DFT results

SevenNet-l3i5 (machine-learned potential) predicts that Ga substituting for Zn (Ga_Zn) (14-fold site) in LaPd4Zn8 in C2/m (1 of 16 replaced) has a substitution energy of -0.2 eV. HISS predicts that Se substituting for I (Se_I) (5-fold site) in Cs3LaI6 in P4_2/m (1 of 24 replaced) (remark: doubtful) has a calculated widest gap near the Fermi level of 2.370 eV. r2SCAN+SOC predicts that a (100) slab of Pd8Au2Te in C2/m (film thickness 6.9 Å) has a density of states within about 0.2 eV of the Fermi level of 0.748 states/eV per atom. AM05 gives a neutral Cd-on-Sn antisite in Mg3CdSn2O8 in Imm2 (28-atom cell) (remark: doubtful: the moment doesn't fit the electron count, so bands are partly filled on this k-mesh) a net spin moment of the cell of 1.721 μB and a largest spin moment on one atom of 0.247 μB. HSE gives a neutral vacancy on the Zr sublattice (V_Zr) in a sheet of ZrBrCl (simulation box of 36 atoms) (remark: doubtful: the run may have ended in a false, metastable or unconverged electronic or spin state) an electron affinity of 4.4 eV. PET-OMat-S (machine-learned potential) gives PbSn4Te5 in I4/m a volume of 33 Å³/atom. HSE gives the (110) surface of TaNbMoMn in P4mm (11.0 Å film) (remark: doubtful: the cells may be in different spin or electronic states, so their differences needn't come from the stated change) a density of states within about 0.2 eV of the Fermi level of 0.626 states/eV per atom. HISS predicts that Ca3CuN2O in P4/mmm has a density of states within about 0.2 eV of the Fermi level of 0.417 states/eV per atom. evGW0@PBEsol predicts that Sr5As3H in P6_3/mcm has a calculated widest gap near the Fermi level of 1.383 eV and a calculated gap between filled and empty levels of 1.383 eV. optB88-vdW gives Hf substituting for Sn (Hf_Sn) (6-fold site) in tritin tetroxide in P2_1/c (1 of 12 replaced) (remark: doubtful: it includes the strain energy of another functional's geometry) a substitution energy of -6.3 eV. r²SCAN predicts that a (100) slab of MnGe4Se5 in I4 (film thickness 8.7 Å) (remark: doubtful: it includes the strain energy of another functional's geometry) has a surface energy of 0.3 J/m2. BEEF-vdW gives a (001) slab of ScAu2Si in Cmcm (film thickness 13.9 Å) a work function of 4.9 eV. HISS gives MgIr2In in Fm-3m a calculated band gap of 0.0 eV. PET-MAD-S 1.6 (machine-learned potential) predicts that Ga8P2As4BiSb in I-42m has a bulk modulus of 61 GPa. r²SCAN gives the (100) surface of MoCo2Ni in I-4m2 (3.5 Å film) a density of states within about 0.2 eV of the Fermi level of 0.945 states/eV per atom, a spin polarisation near the Fermi level of -35.81 % and a largest spin moment on one atom of 1.894 μB. r²SCAN gives TiWCu in P4/nmm a lattice constant a of 3.145 Å, a lattice constant c of 8.841 Å, a density of 11.21 g/cm³, a mean distance to the nearest neighbour of 2.632 Å and a shortest distance between two atoms of 2.561 Å. GGA-PBEsol gives La2Mn2Rh3B4 in Fmmm a density of states within about 0.4 eV of the Fermi level of 0.406 states/eV per atom, a spin polarisation near the Fermi level of -34.95 %, a largest spin moment on one atom of 1.594 μB and an energy of mixing from La2Mn5B4 and La2Rh5B4 in the Fmmm structure of -23.94 meV/atom. r²SCAN gives Li substituting for Zn (Li_Zn) (next to 4 Au and 4 Rh) in Rh3AuZn4 in Pmmm (1 of 16 replaced) a lattice constant a of 3.104 Å, a lattice constant b of 4.192 Å, a lattice constant c of 8.413 Å, a mean distance from the doped site to its 8 nearest neighbours of 2.591 Å and a change in volume per atom of -0.636 %. GGA-PBEsol predicts that Ru substituting for Cd (Ru_Cd) in rock-salt cadmium selenide (12.5% Ru doping) has a density of states within about 0.4 eV of the Fermi level of 0.509 states/eV per atom. N12 predicts that a (100) slab of Y2Co2Zn in Immm (film thickness 6.1 Å) has a density of states within about 0.2 eV of the Fermi level of 1.026 states/eV per atom. HSE gives a (110) slab of Zr2MnRh in P4/mmm (film thickness 4.5 Å) (remark: doubtful: it includes the strain energy of another functional's geometry) a surface energy of 2.3 J/m2. BLYP gives Rb2NaP in P63/mmc (remark: doubtful: the gap is so narrow that the bands may be inverted) a hole mass (harmonic mean over directions) of 0.990 m_e. GGA-PBEsol predicts that a neutral vacancy on the Zn sublattice (V_Zn) (site 6 of 6) in Zn6S2SeTe3 in Cm (relative to the pure elements, supercell of 36 atoms) has a formation energy of 2.0 eV. GGA-PBEsol predicts that Pd substituting for Ni (Pd_Ni) (next to 6 Pt and 3 Y) in YPtNi in P31m (1 of 9 replaced) has a density of states within about 0.4 eV of the Fermi level of 0.680 states/eV per atom.